Calculated properties

Nb-Al-Mo compound Nb3Al2Mo4 [P-3m1], under uniaxial strain of -3% in the [1-100] direction by DFT-HSE06 (remark: doubtful: the k-mesh, or the interpolation on it, may be too coarse) => density of states within about 0.2 eV of the Fermi level 0.405 states/eV per atom